Within r²SCAN+D3(BJ)+SOC, a (10-10)-oriented surface of Bi2AsSe (space group R-3m, No. 166) (10.6 Å thick film) is found to have a computed band gap of 0.0 eV.

Within HSE06 hybrid DFT, Li substituting for Hg in Cu2HgSnS4 (space group I-42m) (1 in 4) (remark: doubtful: it includes the strain energy of another functional's geometry) is found to have an energy of substitution of -1.3 eV.

SnGeTeS3 (space group P1) was studied in DFT (PBEsol), where its average nearest-neighbor distance around Te (CN = 2) equals 2.653 Å.

Within DFT (PBEsol), La2TiIr3Si4 (space group P-4m2, No. 115) is found to have a density of states within about 0.4 eV of the Fermi energy of 0.646 states/eV per atom.

A neutral gold vacancy (VAu) in AuCu4Sn (space group F-43m, No. 216) (24-atom supercell, referenced to the pure elements) was studied in r²SCAN+D3(BJ) (remark: doubtful), where its E_f equals 0.9 eV.

Within DFT-LDA, a neutral sulfur vacancy (VS) (site 2 of 2) in HgGa2S2Se2 (space group P1, No. 1) (calculated in a cell of 35 atoms) is found to have a computed largest energy gap near the Fermi level of 1.224 eV and a computed occupied-unoccupied gap of 1.224 eV.

Within r2SCAN meta-GGA, a neutral molybdenum vacancy (VMo) (site 3 of 3) in Nb6Mo5Al (space group C2/m, No. 12) (calculated in a cell of 24 atoms) is found to have a density of states within about 0.4 eV of the Fermi energy of 0.694 states/eV per atom.

LaYSbTe (space group R3m, No. 160) was studied in HSE06 hybrid DFT, where its density of states within about 0.4 eV of the Fermi energy equals 0.369 states/eV per atom.

A neutral carbon interstitial (C_i) in HfIn2 (space group P4/mmm, No. 123) (calculated in a cell of 24 atoms) was studied in HSE06 hybrid DFT, where its density of states within about 0.4 eV of the Fermi energy equals 0.484 states/eV per atom.

A (010)-oriented surface of Cu7Zn2Ga2 (space group Imm2, No. 44) (10.8 Å thick film) was studied in r2SCAN meta-GGA, where its vacuum work function equals 4.4 eV.

A (010)-oriented surface of CaO2 (space group Pna21, No. 33) (7.2 Å thick film) was studied in DFT (PBEsol), where its E_surf equals 1.2 J m⁻².

Fe11Co (space group P-6m2, No. 187) was studied in SevenNet-l3i5 (machine-learned potential), where its bulk modulus B equals 174 GPa.